Simulation summary

MgFeGeVO6 (P1, triclinic)
functional: r²SCAN+U
E_f: -2.24 eV per atom